Relaxed structures from a DFT study of Zn on Ga's site at the Ga core of the Lomer edge dislocation in GaAs (F-43m)

They can include metastable forms and reference structures, such as a clean host or a free molecule. Learned potentials proposed many of the starting structures, and made any amorphous part.

The defect in the dipole's cell (As280Ga279Zn, charge -1), relaxed in r2SCAN:
560
Lattice="19.9079 -20.1493 -2.0116 19.9108 20.1493 1.9971 0 0 16.0337" pbc="T T T"
Ga 19.954 -18.001 -0.007
As 22.044 -16.571 -0.008
As 18.073 -16.513 -0.008
Ga 24.429 -12.289 -0.009
Ga 20.439 -12.249 -0.008
Ga 16.545 -12.142 -0.006
Ga 12.631 -11.977 -0.005
As 26.514 -10.892 -0.01
As 18.531 -10.753 -0.006
As 22.452 -10.811 -0.009
As 10.616 -10.672 -0.004
As 14.639 -10.678 -0.006
Ga 8.632 -6.669 -0.003
Ga 12.597 -6.671 -0.004
Ga 16.493 -6.558 -0.005
Ga 20.363 -6.472 -0.008
Ga 24.376 -6.47 -0.01
Ga 28.469 -6.383 -0.011
Ga 32.586 -6.38 -0.012
As 10.616 -5.36 -0.003
As 6.728 -5.219 -0.001
As 14.5 -5.218 -0.004
As 18.351 -5.032 -0.007
As 22.316 -5.027 -0.009
As 26.356 -4.977 -0.01
As 34.697 -4.975 -0.012
As 30.527 -4.856 -0.011
Ga 9.37 -1.222 -0.016
Ga 11.809 -1.222 -0.003
Ga 5.586 -0.806 -0.014
Ga 15.659 -0.808 -0.006
Ga 1.558 -0.733 0.001
Ga 19.684 -0.739 -0.008
Ga 23.725 -0.698 -0.009
Ga 37.331 -0.696 -0.014
Ga 27.818 -0.622 -0.01
Ga 33.238 -0.621 -0.012
As 19.559 -19.405 1.996
Ga 18.293 -15.096 1.996
Ga 22.259 -15.143 1.992
As 20.328 -13.673 1.996
As 24.344 -13.734 1.999
As 16.476 -13.52 1.998
Ga 18.528 -9.358 1.997
Ga 22.452 -9.366 1.995
Ga 26.5 -9.402 1.992
Ga 10.615 -9.328 2
Ga 14.627 -9.331 1.998
As 8.607 -8.014 2.001
As 12.625 -8.016 1.999
As 16.576 -7.929 1.998
As 20.468 -7.896 1.996
As 24.464 -7.931 1.994
As 28.512 -7.879 1.993
Ga 10.612 -4.022 2
Ga 14.376 -3.851 1.999
Ga 6.845 -3.848 2.001
Ga 18.15 -3.617 1.997
Ga 22.126 -3.594 1.995
Ga 26.22 -3.521 1.994
Ga 34.837 -3.519 1.992
Ga 30.529 -3.362 1.993
As 8.794 -2.504 2
As 12.43 -2.499 2
As 5.127 -2.195 2.003
As 16.103 -2.204 1.997
As 20.044 -2.146 1.997
As 24.057 -2.118 1.995
As 36.997 -2.117 1.991
As 28.223 -2.024 1.994
As 32.832 -2.024 1.992
Zn 8.218 1.917 2.002
Ga 13.024 1.953 1.998
Ga 4.083 2.124 2.003
Ga 17.179 2.104 1.997
Ga 21.192 2.147 1.996
Ga 25.13 2.205 1.996
Ga 35.925 2.207 1.99
Ga 28.792 2.682 1.993
Ga 32.259 2.679 1.992
As 10.651 3.096 2
As 6.261 3.443 2.002
As 15.004 3.466 1.998
As 19.102 3.583 1.997
As 23.07 3.636 1.996
As 26.77 3.932 1.994
As 34.281 3.931 1.992
As 30.527 4.277 1.993
Ga 8.603 7.699 2.001
Ga 12.641 7.716 2
Ga 16.714 7.866 1.998
Ga 20.705 7.9 1.997
Ga 24.598 8.009 1.995
Ga 28.512 8.172 1.994
As 10.618 9.237 2
As 14.636 9.268 1.999
As 18.692 9.338 1.998
As 22.612 9.396 1.996
As 26.505 9.472 1.995
Ga 24.647 13.59 1.995
Ga 16.772 13.683 1.999
Ga 20.781 13.678 1.998
As 18.829 15.125 1.998
As 22.79 15.117 1.999
Ga 19.954 -18.003 4
As 22.045 -16.567 3.998
As 18.075 -16.513 4
Ga 24.428 -12.284 3.998
Ga 20.439 -12.249 4
Ga 16.545 -12.142 4.002
Ga 12.631 -11.977 4.003
As 26.513 -10.89 3.997
As 18.531 -10.753 4.002
As 22.451 -10.809 4.001
As 10.616 -10.672 4.004
As 14.639 -10.678 4.002
Ga 8.632 -6.669 4.005
Ga 12.598 -6.671 4.002
Ga 16.493 -6.558 4.002
Ga 20.363 -6.472 4
Ga 24.376 -6.47 3.998
Ga 28.469 -6.382 3.997
Ga 32.586 -6.381 3.996
As 10.616 -5.36 4.003
As 6.728 -5.219 4.003
As 14.5 -5.217 4.002
As 18.351 -5.032 4
As 22.316 -5.027 4
As 26.356 -4.977 3.998
As 34.697 -4.975 3.996
As 30.527 -4.856 3.997
Ga 9.37 -1.223 4.017
Ga 11.809 -1.222 4.004
Ga 5.586 -0.805 4.019
Ga 15.659 -0.808 4
Ga 1.558 -0.733 4.006
Ga 19.684 -0.739 4.001
Ga 23.725 -0.698 3.999
Ga 37.332 -0.696 3.995
Ga 27.818 -0.622 3.998
Ga 33.238 -0.621 3.996
As 7.734 0.536 3.98
As 13.47 0.541 3.992
As 3.687 0.695 3.999
As 17.549 0.696 4
As 21.584 0.744 4
As 25.622 0.816 4
As 35.433 0.817 3.994
As 29.281 1.344 3.998
As 31.769 1.341 3.996
Ga 10.645 4.615 3.982
Ga 6.388 4.891 3.976
Ga 14.836 4.91 4
Ga 18.887 5.008 4.001
Ga 22.852 5.053 4
Ga 26.681 5.306 3.998
Ga 34.373 5.305 3.996
Ga 30.527 5.578 3.997
As 8.585 6.192 4
As 12.663 6.22 4.007
As 16.8 6.413 4.003
As 20.816 6.476 4.001
As 24.666 6.631 3.999
As 28.518 6.837 3.998
As 32.536 6.837 3.996
Ga 10.62 10.74 4.003
Ga 14.648 10.756 4.004
Ga 18.692 10.784 4.002
Ga 22.615 10.792 4
Ga 26.516 10.819 3.999
As 16.683 12.222 4.003
As 24.565 12.219 3.999
As 12.633 12.272 4.004
As 20.674 12.252 4.001
Ga 22.999 16.539 4.001
Ga 19.024 16.56 4.002
As 21.101 18.006 4.001
As 19.557 -19.405 6.005
Ga 18.293 -15.096 6.005
Ga 22.259 -15.144 6.002
As 20.329 -13.673 6.004
As 24.347 -13.739 6.002
As 16.477 -13.52 6.006
Ga 18.528 -9.358 6.006
Ga 22.451 -9.365 6.004
Ga 26.501 -9.401 6.001
Ga 10.616 -9.329 6.008
Ga 14.627 -9.332 6.006
As 8.607 -8.015 6.008
As 12.625 -8.015 6.006
As 16.577 -7.929 6.006
As 20.468 -7.896 6.005
As 24.464 -7.931 6.003
As 28.512 -7.879 6.002
Ga 10.619 -4.033 6.011
Ga 6.842 -3.862 6.012
Ga 14.38 -3.855 6.007
Ga 18.152 -3.618 6.004
Ga 22.126 -3.595 6.004
Ga 26.22 -3.521 6.002
Ga 34.836 -3.52 6
Ga 30.529 -3.362 6.001
As 8.794 -2.526 6.012
As 12.435 -2.506 6.003
As 5.117 -2.215 6.009
As 16.105 -2.206 6.003
As 20.045 -2.146 6.004
As 24.057 -2.118 6.004
As 36.996 -2.117 5.998
As 28.223 -2.024 6.002
As 32.832 -2.024 6
Ga 8.15 1.862 5.991
Ga 13.032 1.914 6
Ga 4.058 2.095 6.004
Ga 17.173 2.1 6.003
Ga 21.189 2.146 6.004
Ga 25.128 2.205 6.004
Ga 35.926 2.206 5.998
Ga 28.792 2.682 6.002
Ga 32.26 2.679 6
As 10.612 3.097 6
As 6.238 3.464 6.002
As 14.989 3.465 6.005
As 19.096 3.583 6.005
As 23.067 3.636 6.005
As 26.769 3.932 6.002
As 34.282 3.931 6
As 30.526 4.277 6.001
Ga 8.602 7.7 5.998
Ga 12.641 7.718 6.007
Ga 16.714 7.866 6.007
Ga 20.705 7.9 6.005
Ga 24.598 8.009 6.003
Ga 28.512 8.172 6.002
As 10.617 9.237 6.008
As 14.636 9.269 6.009
As 18.692 9.338 6.007
As 22.612 9.396 6.004
As 26.505 9.472 6.003
Ga 24.647 13.59 6.003
Ga 16.772 13.683 6.007
Ga 20.781 13.678 6.005
As 18.829 15.126 6.005
As 22.79 15.117 6.002
Ga 19.953 -18.004 8.01
As 22.045 -16.566 8.008
As 18.075 -16.513 8.009
Ga 24.431 -12.288 8.007
Ga 20.44 -12.249 8.009
Ga 16.546 -12.142 8.01
Ga 12.632 -11.978 8.011
As 26.512 -10.889 8.006
As 18.532 -10.753 8.01
As 22.453 -10.812 8.008
As 10.616 -10.673 8.012
As 14.64 -10.679 8.01
Ga 8.634 -6.674 8.014
Ga 12.601 -6.676 8.013
Ga 16.494 -6.56 8.01
Ga 20.363 -6.471 8.008
Ga 24.377 -6.471 8.007
Ga 28.469 -6.382 8.006
Ga 32.585 -6.381 8.005
As 10.619 -5.366 8.014
As 6.726 -5.227 8.014
As 14.502 -5.22 8.011
As 18.351 -5.032 8.009
As 22.317 -5.027 8.008
As 26.357 -4.976 8.006
As 34.696 -4.976 8.004
As 30.527 -4.856 8.005
Ga 9.39 -1.244 8.012
Ga 11.826 -1.237 8.011
Ga 5.551 -0.829 8.015
Ga 15.668 -0.817 8.009
Ga 1.546 -0.742 8.015
Ga 19.686 -0.74 8.009
Ga 23.725 -0.698 8.008
Ga 37.329 -0.697 8.003
Ga 27.818 -0.622 8.006
Ga 33.237 -0.621 8.004
As 7.741 0.522 8.022
As 13.476 0.532 8.007
As 3.677 0.694 8.014
As 17.55 0.696 8.008
As 21.583 0.745 8.008
As 25.621 0.816 8.008
As 35.432 0.817 8.003
As 29.281 1.344 8.006
As 31.769 1.342 8.005
Ga 10.617 4.618 8.002
Ga 6.401 4.899 8.007
Ga 14.829 4.907 8.009
Ga 18.883 5.007 8.009
Ga 22.85 5.053 8.009
Ga 26.68 5.306 8.007
Ga 34.373 5.305 8.004
Ga 30.527 5.577 8.005
As 8.582 6.205 8.01
As 12.651 6.211 8.011
As 16.794 6.411 8.01
As 20.813 6.476 8.009
As 24.665 6.63 8.007
As 28.517 6.837 8.006
As 32.537 6.837 8.004
Ga 10.618 10.74 8.011
Ga 14.647 10.757 8.013
Ga 18.692 10.784 8.01
Ga 22.614 10.791 8.008
Ga 26.516 10.818 8.007
As 16.682 12.223 8.012
As 24.565 12.218 8.006
As 12.632 12.272 8.012
As 20.673 12.252 8.008
Ga 22.987 16.526 8.01
Ga 19.021 16.558 8.01
As 21.098 18.004 8.006
As 19.557 -19.405 10.015
Ga 18.293 -15.096 10.014
Ga 22.259 -15.144 10.015
As 20.329 -13.673 10.013
As 24.347 -13.739 10.012
As 16.477 -13.52 10.015
Ga 18.529 -9.358 10.014
Ga 22.451 -9.365 10.011
Ga 26.501 -9.401 10.012
Ga 10.617 -9.331 10.017
Ga 14.629 -9.334 10.015
As 8.607 -8.017 10.018
As 12.628 -8.02 10.016
As 16.577 -7.93 10.015
As 20.468 -7.896 10.012
As 24.465 -7.931 10.011
As 28.512 -7.879 10.01
Ga 10.617 -4.032 10.017
Ga 6.844 -3.866 10.018
Ga 14.383 -3.86 10.016
Ga 18.154 -3.62 10.014
Ga 22.127 -3.595 10.012
Ga 26.22 -3.521 10.011
Ga 34.835 -3.52 10.009
Ga 30.528 -3.363 10.01
As 8.791 -2.519 10.017
As 12.437 -2.51 10.017
As 5.118 -2.219 10.02
As 16.106 -2.209 10.014
As 20.046 -2.146 10.013
As 24.057 -2.118 10.012
As 36.995 -2.117 10.007
As 28.223 -2.024 10.011
As 32.831 -2.024 10.009
Ga 8.177 1.9 10.019
Ga 13.042 1.907 10.015
Ga 4.055 2.093 10.021
Ga 17.174 2.099 10.013
Ga 21.189 2.146 10.013
Ga 25.128 2.206 10.012
Ga 35.926 2.206 10.007
Ga 28.792 2.682 10.01
Ga 32.26 2.68 10.009
As 10.614 3.104 10.017
As 6.239 3.465 10.019
As 14.989 3.466 10.015
As 19.095 3.583 10.014
As 23.067 3.636 10.013
As 26.769 3.932 10.011
As 34.282 3.931 10.009
As 30.526 4.277 10.01
Ga 8.601 7.705 10.018
Ga 12.635 7.712 10.016
Ga 16.711 7.864 10.015
Ga 20.703 7.899 10.013
Ga 24.597 8.008 10.011
Ga 28.512 8.172 10.01
As 10.617 9.238 10.017
As 14.632 9.265 10.016
As 18.689 9.336 10.014
As 22.61 9.395 10.011
As 26.504 9.471 10.011
Ga 24.645 13.585 10.012
Ga 16.771 13.683 10.015
Ga 20.777 13.674 10.014
As 18.828 15.125 10.014
As 22.786 15.11 10.013
Ga 19.954 -18.003 12.02
As 22.045 -16.567 12.019
As 18.075 -16.513 12.018
Ga 24.428 -12.284 12.017
Ga 20.439 -12.249 12.018
Ga 16.546 -12.142 12.02
Ga 12.632 -11.977 12.02
As 26.514 -10.89 12.016
As 18.531 -10.753 12.019
As 22.451 -10.809 12.014
As 10.616 -10.673 12.022
As 14.639 -10.679 12.02
Ga 8.634 -6.674 12.022
Ga 12.601 -6.676 12.019
Ga 16.495 -6.56 12.02
Ga 20.364 -6.473 12.017
Ga 24.376 -6.471 12.016
Ga 28.469 -6.383 12.015
Ga 32.585 -6.381 12.013
As 10.619 -5.366 12.02
As 6.726 -5.227 12.022
As 14.502 -5.22 12.021
As 18.352 -5.033 12.018
As 22.317 -5.027 12.017
As 26.357 -4.977 12.015
As 34.696 -4.976 12.013
As 30.527 -4.856 12.014
Ga 9.39 -1.244 12.023
Ga 11.826 -1.237 12.023
Ga 5.551 -0.829 12.024
Ga 15.668 -0.817 12.02
Ga 1.546 -0.742 12.026
Ga 19.686 -0.74 12.018
Ga 23.725 -0.698 12.016
Ga 37.329 -0.697 12.012
Ga 27.818 -0.622 12.015
Ga 33.237 -0.621 12.013
As 7.742 0.522 12.016
As 13.476 0.532 12.023
As 3.677 0.694 12.027
As 17.55 0.696 12.018
As 21.583 0.745 12.017
As 25.621 0.816 12.017
As 35.432 0.818 12.011
As 29.281 1.344 12.014
As 31.769 1.342 12.013
Ga 10.617 4.618 12.032
Ga 6.4 4.899 12.031
Ga 14.829 4.907 12.021
Ga 18.883 5.008 12.018
Ga 22.85 5.053 12.017
Ga 26.68 5.307 12.015
Ga 34.373 5.305 12.013
Ga 30.527 5.578 12.014
As 8.582 6.205 12.025
As 12.651 6.211 12.022
As 16.795 6.411 12.019
As 20.813 6.476 12.018
As 24.665 6.631 12.016
As 28.517 6.837 12.015
As 32.537 6.837 12.013
Ga 10.618 10.74 12.023
Ga 14.647 10.756 12.019
Ga 18.69 10.782 12.018
Ga 22.612 10.789 12.016
Ga 26.516 10.817 12.016
As 16.682 12.222 12.019
As 20.672 12.249 12.018
As 24.563 12.214 12.016
As 12.631 12.272 12.02
Ga 22.983 16.522 12.018
Ga 19.018 16.555 12.019
As 21.096 18.002 12.018
As 19.559 -19.405 14.023
Ga 18.293 -15.096 14.023
Ga 22.259 -15.143 14.025
As 20.328 -13.673 14.021
As 24.344 -13.734 14.016
As 16.476 -13.52 14.024
Ga 18.528 -9.358 14.023
Ga 22.452 -9.366 14.021
Ga 26.5 -9.402 14.021
Ga 10.616 -9.329 14.026
Ga 14.627 -9.332 14.024
As 8.607 -8.015 14.027
As 12.625 -8.015 14.025
As 16.577 -7.93 14.024
As 20.468 -7.897 14.022
As 24.464 -7.931 14.02
As 28.512 -7.88 14.019
Ga 10.619 -4.033 14.023
Ga 6.842 -3.862 14.024
Ga 14.38 -3.855 14.025
Ga 18.152 -3.619 14.022
Ga 22.126 -3.595 14.021
Ga 26.22 -3.521 14.019
Ga 34.836 -3.52 14.017
Ga 30.529 -3.363 14.018
As 8.794 -2.526 14.023
As 12.435 -2.506 14.031
As 5.117 -2.215 14.03
As 16.105 -2.207 14.026
As 20.045 -2.146 14.022
As 24.057 -2.118 14.021
As 36.996 -2.117 14.016
As 28.223 -2.024 14.019
As 32.832 -2.024 14.017
Ga 8.15 1.863 14.047
Ga 13.032 1.915 14.03
Ga 4.057 2.095 14.037
Ga 17.174 2.1 14.023
Ga 21.189 2.146 14.021
Ga 25.128 2.206 14.021
Ga 35.926 2.206 14.016
Ga 28.792 2.682 14.019
Ga 32.26 2.679 14.018
As 10.612 3.097 14.034
As 6.237 3.464 14.035
As 14.989 3.465 14.025
As 19.096 3.583 14.022
As 23.067 3.636 14.021
As 26.769 3.932 14.019
As 34.282 3.931 14.017
As 30.526 4.277 14.018
Ga 8.602 7.7 14.037
Ga 12.641 7.718 14.025
Ga 16.713 7.866 14.023
Ga 20.704 7.9 14.022
Ga 24.598 8.009 14.02
Ga 28.512 8.172 14.019
As 10.617 9.237 14.026
As 14.636 9.269 14.022
As 18.691 9.337 14.023
As 22.611 9.396 14.021
As 26.505 9.471 14.02
Ga 24.645 13.584 14.019
Ga 16.77 13.682 14.024
Ga 20.777 13.674 14.022
As 18.827 15.124 14.023
As 22.786 15.11 14.022
As 13.471 0.541 16.038
As 3.687 0.695 16.042
As 17.55 0.696 16.027
As 21.584 0.744 16.025
As 25.622 0.816 16.025
As 35.433 0.817 16.02
As 29.281 1.344 16.023
As 31.769 1.341 16.022
Ga 14.836 4.91 16.03
Ga 18.887 5.008 16.027
Ga 22.852 5.053 16.026
Ga 26.681 5.306 16.024
Ga 34.373 5.305 16.021
Ga 30.527 5.577 16.023
As 8.585 6.193 16.035
As 12.663 6.221 16.025
As 16.8 6.413 16.027
As 20.816 6.476 16.026
As 24.666 6.631 16.024
As 28.518 6.837 16.023
As 32.536 6.837 16.022
Ga 10.62 10.74 16.031
Ga 14.647 10.756 16.028
Ga 18.692 10.783 16.028
Ga 22.614 10.791 16.025
Ga 26.516 10.818 16.024
As 16.682 12.222 16.028
As 24.565 12.218 16.025
As 12.632 12.272 16.029
As 20.673 12.251 16.027
Ga 22.987 16.525 16.024
Ga 19.02 16.558 16.028
As 21.098 18.004 16.029
As 7.733 0.537 16.059
Ga 10.646 4.616 16.051
Ga 6.389 4.892 16.06
